Relaxed structures from a DFT study of Ti on Al's site at the threading mixed (a+c) dislocation in AlN (P63mc)

They can include metastable forms and reference structures, such as a clean host or a free molecule. Learned potentials proposed many of the starting structures, and made any amorphous part.

The defect in the dipole's cell (Al335N336Ti, net moment 1 μB), relaxed in r2SCAN:
672
Lattice="18.421 -18.8895 1.8583 18.7425 18.8895 -2.6399 0 0 9.9566" pbc="T T T"
N 16.707 11.743 -1.473
N 22.892 11.658 -1.55
Al 27.49 7.235 -1.412
N 19.84 11.828 -1.448
N 15.29 14.512 -1.375
Al 25.949 9.856 -1.274
N 21.561 14.408 -1.286
N 18.446 14.454 -1.254
Al 24.437 7.205 -1.088
Al 13.485 9.945 -1.145
Al 26.069 4.578 -1.046
Al 15.105 7.198 -1
Ti 19.769 9.918 -0.998
Al 22.898 9.864 -1.008
Al 24.464 12.523 -1.026
N 20.376 17.111 -0.983
N 17.288 17.171 -0.979
Al 18.235 7.174 -0.879
Al 21.386 7.174 -0.911
Al 16.621 9.911 -0.944
Al 15.133 12.662 -0.94
Al 27.891 2.031 -0.767
Al 16.827 4.495 -0.795
Al 19.959 4.508 -0.77
Al 23.042 4.506 -0.842
Al 18.279 12.644 -0.792
Al 21.429 12.611 -0.817
Al 34.482 0.987 -0.653
Al 31.4 1.251 -0.678
Al 24.85 1.845 -0.669
Al 18.683 1.811 -0.575
Al 21.771 1.812 -0.597
Al 20.059 15.299 -0.584
Al 16.934 15.355 -0.61
Al 29.574 -0.486 -0.517
Al 23.593 -0.882 -0.372
Al 26.664 -0.804 -0.376
N 31.871 4.678 -0.306
Al 18.889 18.019 -0.283
Al 25.462 -3.564 -0.095
Al 9.439 0.451 -0.072
Al 33.413 3.707 -0.098
N 30.388 -4.28 -0.01
N 7.095 4.416 -0.013
Al 28.651 -3.456 0.128
Al 6.548 0.778 0.052
Al 3.488 0.869 0.058
Al 27.194 -6.242 0.199
Al 13.181 -3.686 0.236
N 28.982 4.642 0.327
N 8.837 7.103 0.309
Al 5.429 3.538 0.388
N 10.375 4.27 0.483
N 27.439 7.25 0.469
N 10.407 9.922 0.468
Al 30.357 -6.123 0.557
N 8.718 -4.667 0.63
Al 8.62 3.433 0.603
N 25.899 9.882 0.612
Al 11.77 -6.376 0.709
Al 30.552 3.872 0.727
Al 7.197 6.209 0.705
N 11.965 7.118 0.659
N 7.174 -7.276 0.787
N 26.053 4.558 0.835
N 24.413 7.211 0.8
N 13.516 9.949 0.772
N 32.626 -1.582 0.897
Al 29.018 6.4 0.885
N 15.123 7.192 0.914
N 22.848 9.891 0.885
N 24.41 12.562 0.862
Al 10.261 -9.022 0.975
Al 10.274 -3.879 0.998
N 13.678 4.408 0.967
Al 10.363 6.124 1.048
N 18.264 7.207 1.024
N 21.363 7.203 0.985
Al 27.472 9.006 1.039
N 16.654 9.927 0.964
N 15.152 12.677 0.97
Al 32.218 -3.406 1.09
N 27.939 1.954 1.116
N 16.854 4.488 1.113
N 19.975 4.5 1.13
N 23.046 4.503 1.051
N 19.764 9.929 1.062
N 18.279 12.638 1.107
N 21.371 12.61 1.077
Al 8.746 -6.416 1.2
N 5.818 -4.573 1.162
N 31.421 1.39 1.218
N 24.875 1.82 1.23
Al 11.935 8.974 1.204
N 34.49 1.042 1.252
N 12.503 1.607 1.331
N 15.608 1.755 1.317
N 18.706 1.794 1.328
N 21.795 1.796 1.303
Al 25.982 6.346 1.305
N 20.01 15.328 1.317
N 16.899 15.37 1.294
N 29.552 -0.527 1.354
Al 27.622 3.745 1.39
Al 13.554 6.256 1.421
Al 24.407 8.984 1.366
Al 13.516 11.787 1.365
N 7.79 -1.969 1.496
N 20.531 -0.913 1.54
N 23.613 -0.904 1.528
N 26.673 -0.839 1.517
Al 12.161 3.436 1.544
Al 22.929 6.304 1.541
Al 15.069 9.021 1.463
Al 21.322 9 1.549
Al 22.907 11.655 1.536
N 4.721 -1.826 1.599
N 11.319 -1.335 1.633
N 14.355 -1.001 1.638
N 17.444 -0.925 1.574
Al 34.25 -0.79 1.596
Al 24.618 3.63 1.642
Al 16.709 6.309 1.6
Al 19.837 6.308 1.631
Al 18.212 9.02 1.59
Al 16.688 11.731 1.592
N 18.845 18.057 1.615
N 22.322 -14.386 1.711
N 19.205 -14.337 1.724
Al 7.382 -3.751 1.725
N 22.353 -3.621 1.745
Al 31.312 -0.507 1.747
Al 15.321 3.576 1.721
Al 19.82 11.704 1.665
Al 15.256 14.462 1.687
N 19.251 -3.618 1.762
N 25.486 -3.593 1.813
N 9.413 0.483 1.791
Al 18.453 3.608 1.778
Al 21.551 3.607 1.754
N 33.388 3.788 1.773
Al 18.432 14.408 1.818
Al 21.537 14.368 1.798
Al 18.831 -17.976 1.938
N 16.151 -14.268 1.881
N 20.934 -11.685 1.875
N 24.082 -11.734 1.935
N 22.553 -9.018 1.942
N 20.945 -6.318 1.884
N 24.072 -6.32 1.927
N 16.179 -3.639 1.868
N 6.557 0.82 1.942
Al 23.379 0.915 1.944
Al 26.479 0.995 1.884
Al 29.577 1.386 1.913
N 17.837 -11.644 1.972
N 19.434 -8.991 1.963
N 17.847 -6.31 1.966
Al 4.395 -3.632 1.978
N 28.672 -3.47 2.026
Al 14.129 0.828 2.013
N 3.506 0.901 1.956
Al 17.201 0.892 1.995
Al 20.287 0.902 1.98
Al 33.033 2.007 2.025
N 16.346 -8.98 2.133
N 25.698 -9.024 2.066
N 27.222 -6.257 2.109
N 13.155 -3.762 2.103
Al 17.272 17.128 2.096
Al 20.353 17.079 2.093
Al 20.729 -15.295 2.211
N 14.769 -11.608 2.246
N 14.782 -6.344 2.187
Al 19.024 -1.806 2.215
Al 22.11 -1.803 2.193
Al 25.203 -1.763 2.208
Al 28.296 -1.626 2.209
Al 11.173 0.52 2.178
Al 17.661 -15.256 2.29
Al 15.951 -1.829 2.287
Al 9.484 -1.487 2.332
Al 6.34 -1.015 2.276
Al 3.233 -0.92 2.329
N 5.451 3.574 2.295
Al 22.475 -12.616 2.426
N 13.27 -8.974 2.449
Al 20.822 -4.508 2.386
Al 23.944 -4.497 2.412
Al 12.9 -1.972 2.397
Al 19.375 -12.58 2.451
Al 20.987 -9.901 2.516
Al 19.41 -7.199 2.53
Al 22.513 -7.21 2.503
N 30.407 -6.129 2.479
Al 17.746 -4.508 2.459
N 8.634 3.437 2.494
N 30.417 3.709 2.498
Al 16.319 -12.535 2.64
Al 17.904 -9.878 2.621
Al 24.109 -9.928 2.562
Al 25.653 -7.192 2.611
N 11.718 -6.345 2.588
Al 27.122 -4.409 2.563
Al 8.19 1.593 2.649
N 7.225 6.227 2.614
N 11.727 -11.599 2.666
Al 16.349 -7.204 2.696
Al 14.722 -4.554 2.656
Al 5.106 1.744 2.653
Al 2.022 1.805 2.654
Al 27.248 -9.944 2.759
N 10.146 -3.664 2.769
Al 31.96 4.609 2.807
N 28.96 6.362 2.766
Al 14.843 -9.856 2.88
N 10.207 -8.997 2.856
Al 28.802 -7.115 2.873
N 27.426 8.981 2.922
Al 13.297 -12.484 3.037
Al 13.299 -7.21 3.011
N 32.165 -3.428 2.97
Al 7.099 4.376 3.049
N 10.418 6.125 2.97
N 8.689 -6.363 3.079
Al 11.705 -4.557 3.103
Al 30.428 -4.293 3.076
N 11.971 8.962 3.12
N 25.93 6.312 3.192
Al 11.79 -9.856 3.265
N 27.525 3.671 3.255
N 13.582 6.241 3.332
N 24.372 8.967 3.254
N 13.543 11.795 3.283
Al 10.264 -7.25 3.449
N 12.142 3.446 3.436
Al 29.092 4.618 3.444
N 22.891 6.277 3.433
Al 8.808 7.09 3.369
N 15.088 9.019 3.373
N 22.891 11.661 3.424
N 34.216 -0.757 3.487
N 24.554 3.588 3.534
N 16.705 6.294 3.503
N 19.813 6.288 3.529
N 18.212 9.009 3.502
N 21.311 8.982 3.459
Al 10.38 9.916 3.53
N 16.701 11.748 3.5
N 7.281 -3.666 3.591
N 31.293 -0.522 3.617
N 15.299 3.555 3.626
Al 10.421 4.297 3.569
Al 27.487 7.235 3.567
N 19.825 11.708 3.569
N 15.29 14.511 3.604
Al 8.835 -4.627 3.748
N 18.418 3.583 3.681
N 21.504 3.575 3.653
Al 11.947 7.126 3.719
Al 25.938 9.855 3.703
N 18.455 14.431 3.722
N 21.549 14.387 3.691
N 18.846 -17.941 3.839
N 23.33 0.876 3.846
N 26.432 0.949 3.786
N 29.534 1.328 3.803
Al 13.494 9.946 3.832
Al 7.218 -7.258 3.885
N 4.323 -3.594 3.869
N 14.102 0.794 3.908
N 17.165 0.859 3.894
N 20.244 0.868 3.881
N 33.021 2.055 3.905
Al 26.068 4.58 3.932
Al 24.433 7.208 3.894
Al 32.628 -1.649 3.967
Al 13.655 4.45 4.028
Al 15.109 7.202 3.981
Al 16.644 9.925 4.033
Al 22.876 9.875 3.967
Al 24.459 12.523 3.954
Al 15.133 12.662 4.039
N 20.377 17.104 3.996
N 17.291 17.162 3.999
N 20.746 -15.266 4.113
N 18.983 -1.839 4.114
N 22.072 -1.836 4.094
N 25.17 -1.802 4.109
N 28.258 -1.686 4.105
N 11.154 0.55 4.053
Al 23.038 4.516 4.134
Al 18.256 7.204 4.087
Al 21.366 7.194 4.056
Al 19.781 9.898 4.091
Al 21.408 12.58 4.148
N 17.666 -15.222 4.185
N 15.91 -1.867 4.183
N 9.426 -1.383 4.234
N 6.281 -0.963 4.179
N 3.179 -0.876 4.23
Al 27.89 2.032 4.211
Al 16.834 4.508 4.181
Al 19.958 4.514 4.209
Al 18.288 12.613 4.176
N 19.374 -12.558 4.347
N 22.488 -12.592 4.329
Al 5.83 -4.596 4.259
N 20.793 -4.53 4.286
N 23.928 -4.519 4.319
N 12.881 -2.027 4.276
Al 34.482 0.988 4.325
Al 31.4 1.251 4.3
Al 24.849 1.848 4.309
N 20.982 -9.893 4.416
N 19.386 -7.207 4.426
N 22.505 -7.217 4.407
N 17.704 -4.536 4.352
Al 12.504 1.672 4.401
Al 15.592 1.786 4.391
Al 18.684 1.814 4.403
Al 21.772 1.815 4.38
Al 16.941 15.343 4.365
Al 20.058 15.291 4.395
N 16.303 -12.509 4.526
N 17.883 -9.87 4.513
N 24.12 -9.922 4.47
N 25.664 -7.204 4.524
N 14.661 -4.589 4.54
N 27.122 -4.443 4.48
Al 29.574 -0.485 4.462
N 8.139 1.656 4.54
Al 17.362 -17.033 4.566
N 16.306 -7.216 4.584
Al 7.737 -2.044 4.595
Al 20.511 -0.894 4.617
Al 23.593 -0.881 4.606
Al 26.664 -0.803 4.602
N 1.978 1.846 4.553
N 5.065 1.79 4.553
N 27.276 -9.953 4.675
Al 4.689 -1.864 4.678
Al 11.29 -1.215 4.728
Al 14.341 -0.958 4.713
Al 17.428 -0.9 4.651
N 31.872 4.678 4.672
Al 18.891 18.015 4.694
Al 19.243 -14.369 4.807
Al 22.343 -14.415 4.785
N 14.804 -9.86 4.766
N 28.835 -7.133 4.791
Al 19.238 -3.6 4.84
Al 22.333 -3.601 4.818
N 13.253 -12.499 4.915
N 13.243 -7.237 4.895
Al 25.462 -3.564 4.884
Al 9.439 0.451 4.906
Al 33.413 3.707 4.88
Al 16.211 -14.307 4.974
Al 20.949 -11.697 4.953
Al 24.077 -11.746 5.004
Al 19.445 -8.989 5.044
Al 22.548 -9.015 5.016
Al 17.854 -6.297 5.05
Al 20.938 -6.305 4.962
Al 24.054 -6.304 4.999
N 11.622 -4.636 4.972
N 30.388 -4.281 4.969
Al 16.178 -3.612 4.953
Al 6.548 0.778 5.03
Al 3.488 0.87 5.036
N 7.095 4.416 4.965
Al 17.872 -11.657 5.059
N 11.744 -9.878 5.146
Al 25.678 -9.023 5.133
Al 28.651 -3.456 5.106
Al 16.374 -8.978 5.222
Al 27.194 -6.242 5.177
Al 13.181 -3.686 5.214
Al 14.825 -11.629 5.339
N 10.206 -7.28 5.329
Al 14.803 -6.323 5.281
N 28.982 4.641 5.305
N 8.837 7.103 5.287
Al 5.429 3.538 5.366
N 27.44 7.249 5.447
N 10.407 9.922 5.446
Al 13.314 -8.986 5.543
Al 30.358 -6.123 5.535
N 10.375 4.27 5.462
N 8.716 -4.668 5.609
Al 8.62 3.433 5.582
N 11.965 7.117 5.637
N 25.903 9.881 5.587
Al 11.769 -6.376 5.687
Al 30.553 3.872 5.705
Al 7.197 6.209 5.683
N 13.515 9.949 5.748
Al 11.788 -11.626 5.765
N 7.171 -7.276 5.766
N 26.054 4.557 5.813
N 24.414 7.209 5.781
N 24.413 12.562 5.842
N 32.627 -1.582 5.874
N 13.678 4.407 5.945
Al 29.019 6.4 5.863
N 15.125 7.191 5.895
N 21.366 7.182 5.946
N 16.648 9.931 5.936
N 22.861 9.894 5.855
Al 10.258 -9.022 5.953
Al 10.273 -3.881 5.977
N 23.048 4.498 6.026
Al 10.363 6.124 6.026
N 18.265 7.19 5.986
Al 27.475 9.006 6.015
N 19.775 9.906 6.029
N 21.38 12.607 6.041
N 15.152 12.677 5.95
N 5.816 -4.574 6.14
Al 32.22 -3.406 6.069
N 27.94 1.954 6.094
N 16.853 4.484 6.088
N 19.975 4.497 6.111
N 18.274 12.633 6.077
Al 8.744 -6.417 6.178
N 34.492 1.038 6.231
N 31.422 1.389 6.197
N 24.876 1.818 6.208
Al 11.934 8.974 6.181
N 29.552 -0.528 6.333
N 12.503 1.607 6.309
N 15.608 1.754 6.295
N 18.706 1.793 6.306
N 21.795 1.795 6.281
Al 25.983 6.345 6.284
Al 24.415 8.984 6.344
Al 13.516 11.787 6.343
N 20.01 15.323 6.296
N 16.9 15.367 6.27
Al 27.623 3.744 6.369
Al 13.554 6.255 6.4
Al 15.065 9.022 6.44
N 17.32 -16.992 6.463
N 7.79 -1.97 6.474
N 20.531 -0.913 6.518
N 23.613 -0.904 6.506
N 26.673 -0.839 6.496
Al 12.161 3.435 6.522
Al 22.93 6.296 6.519
Al 18.188 8.993 6.539
Al 21.358 8.97 6.503
Al 22.91 11.654 6.514
N 4.718 -1.832 6.578
N 11.319 -1.335 6.611
N 14.355 -1.002 6.615
N 17.444 -0.925 6.552
Al 34.252 -0.795 6.573
Al 24.618 3.628 6.62
Al 16.71 6.302 6.577
Al 19.839 6.304 6.611
Al 16.687 11.729 6.572
Al 19.826 11.722 6.606
N 18.846 18.055 6.592
N 22.322 -14.386 6.689
N 19.205 -14.337 6.703
Al 7.379 -3.751 6.703
N 19.251 -3.618 6.74
N 22.353 -3.621 6.723
Al 31.313 -0.508 6.725
Al 15.321 3.573 6.698
Al 21.552 3.605 6.732
Al 15.257 14.462 6.665
N 16.179 -3.639 6.847
N 25.486 -3.593 6.792
N 9.413 0.483 6.769
Al 18.451 3.606 6.756
N 33.388 3.786 6.751
Al 18.431 14.405 6.797
Al 21.539 14.366 6.775
Al 18.831 -17.975 6.916
N 16.151 -14.268 6.859
N 20.934 -11.685 6.853
N 24.082 -11.734 6.913
N 19.434 -8.991 6.941
N 22.553 -9.018 6.92
N 17.848 -6.31 6.944
N 20.945 -6.318 6.862
N 24.072 -6.32 6.905
N 6.556 0.818 6.92
N 3.506 0.899 6.934
Al 23.379 0.914 6.923
Al 26.48 0.995 6.862
Al 29.578 1.386 6.892
N 17.837 -11.643 6.951
N 25.698 -9.024 7.044
Al 4.387 -3.641 6.953
N 28.672 -3.47 7.004
Al 14.129 0.827 6.991
Al 17.201 0.891 6.973
Al 20.287 0.901 6.958
Al 33.034 2.005 7.003
N 16.346 -8.98 7.111
N 27.222 -6.257 7.087
N 13.156 -3.762 7.081
Al 17.273 17.127 7.074
Al 20.353 17.078 7.071
Al 20.729 -15.295 7.189
N 14.77 -11.608 7.224
N 14.782 -6.344 7.165
Al 19.024 -1.807 7.193
Al 22.11 -1.803 7.171
Al 25.203 -1.763 7.186
Al 28.297 -1.626 7.188
Al 11.173 0.519 7.156
Al 17.661 -15.256 7.268
Al 15.951 -1.829 7.265
Al 9.484 -1.488 7.31
Al 6.338 -1.018 7.254
Al 3.233 -0.922 7.307
N 5.451 3.573 7.273
Al 19.375 -12.579 7.429
Al 22.475 -12.615 7.405
N 13.27 -8.974 7.427
Al 17.746 -4.508 7.437
Al 20.822 -4.508 7.364
Al 23.944 -4.497 7.39
Al 12.9 -1.973 7.375
Al 20.987 -9.901 7.494
Al 24.108 -9.928 7.541
Al 19.41 -7.199 7.508
Al 22.513 -7.21 7.481
N 30.407 -6.129 7.457
Al 27.122 -4.409 7.541
N 8.633 3.436 7.472
N 30.417 3.708 7.475
Al 16.32 -12.535 7.618
N 11.728 -11.599 7.644
Al 17.904 -9.878 7.599
Al 25.653 -7.192 7.589
N 11.719 -6.345 7.566
Al 14.722 -4.554 7.634
Al 8.19 1.593 7.627
Al 5.106 1.743 7.632
Al 2.022 1.804 7.632
N 7.225 6.227 7.592
Al 27.247 -9.944 7.737
Al 16.349 -7.204 7.674
N 10.147 -3.664 7.747
N 28.961 6.361 7.744
N 10.209 -8.997 7.834
Al 31.96 4.608 7.785
Al 14.843 -9.855 7.858
Al 28.801 -7.115 7.851
N 32.165 -3.428 7.949
N 10.417 6.125 7.948
N 27.433 8.98 7.899
Al 13.298 -12.484 8.015
Al 13.3 -7.21 7.989
Al 7.099 4.376 8.027
N 8.691 -6.363 8.057
Al 11.706 -4.557 8.081
Al 30.428 -4.293 8.054
N 11.965 8.962 8.098
Al 11.792 -9.856 8.243
N 27.526 3.67 8.234
N 25.934 6.31 8.17
N 24.394 8.966 8.231
N 13.578 6.238 8.31
Al 8.807 7.09 8.348
N 15.067 9.016 8.35
N 13.542 11.794 8.261
Al 10.265 -7.25 8.427
N 12.14 3.445 8.414
Al 29.093 4.617 8.423
N 22.902 6.257 8.413
N 18.114 8.927 8.427
N 21.406 8.913 8.376
N 34.216 -0.759 8.464
N 24.558 3.582 8.512
Al 10.42 4.296 8.547
N 16.692 6.268 8.483
N 19.815 6.286 8.515
Al 10.377 9.915 8.508
N 7.282 -3.666 8.569
N 31.293 -0.522 8.595
N 15.294 3.546 8.605
N 21.505 3.571 8.632
Al 8.835 -4.626 8.726
N 18.417 3.578 8.66
Al 11.945 7.126 8.697
N 18.846 -17.944 8.817
N 4.323 -3.596 8.844
N 23.331 0.874 8.824
N 26.433 0.948 8.765
N 29.534 1.327 8.781
Al 7.221 -7.259 8.862
Al 32.628 -1.649 8.946
N 14.1 0.79 8.886
N 17.164 0.857 8.873
N 20.243 0.866 8.859
N 33.022 2.054 8.883
N 11.154 0.549 9.031
Al 13.653 4.448 9.006
N 20.746 -15.267 9.092
N 18.983 -1.84 9.092
N 22.072 -1.837 9.072
N 25.17 -1.803 9.088
N 28.259 -1.686 9.083
N 17.666 -15.224 9.163
Al 5.83 -4.596 9.236
N 15.91 -1.868 9.161
N 9.426 -1.383 9.212
N 6.281 -0.964 9.156
N 3.179 -0.877 9.207
N 19.374 -12.559 9.325
N 22.487 -12.593 9.307
N 17.704 -4.536 9.331
N 20.793 -4.53 9.264
N 23.928 -4.519 9.298
N 12.88 -2.028 9.254
N 20.982 -9.893 9.394
N 24.119 -9.922 9.448
N 19.386 -7.208 9.405
N 22.505 -7.217 9.385
Al 12.503 1.671 9.38
Al 15.59 1.781 9.37
Al 17.363 -17.035 9.544
N 16.304 -12.51 9.504
N 17.883 -9.87 9.491
N 25.663 -7.204 9.503
N 14.661 -4.59 9.519
N 27.122 -4.443 9.458
N 8.139 1.655 9.518
N 1.978 1.846 9.531
N 5.065 1.79 9.531
N 16.307 -7.216 9.563
Al 7.737 -2.044 9.573
Al 17.427 -0.901 9.629
Al 20.51 -0.895 9.595
N 27.274 -9.953 9.653
N 14.805 -9.861 9.744
Al 4.689 -1.865 9.655
Al 11.289 -1.216 9.706
Al 14.341 -0.96 9.692
Al 19.243 -14.37 9.785
Al 22.343 -14.415 9.763
N 28.834 -7.133 9.77
Al 19.238 -3.6 9.819
Al 22.333 -3.602 9.797
N 13.254 -12.501 9.893
Al 20.949 -11.697 9.931
N 13.243 -7.237 9.874
Al 20.938 -6.305 9.94
N 11.622 -4.636 9.95
Al 16.178 -3.612 9.932
Al 16.211 -14.308 9.952
Al 17.872 -11.658 10.037
Al 24.077 -11.746 9.982
Al 19.445 -8.989 10.023
Al 22.548 -9.015 9.994
Al 17.854 -6.297 10.028
Al 24.054 -6.304 9.978
N 11.746 -9.878 10.124
Al 25.677 -9.023 10.111
Al 16.374 -8.978 10.2
Al 14.826 -11.629 10.318
N 10.208 -7.28 10.307
Al 14.804 -6.323 10.26
Al 13.315 -8.986 10.522
Al 11.789 -11.626 10.743
N 17.32 -16.993 11.441
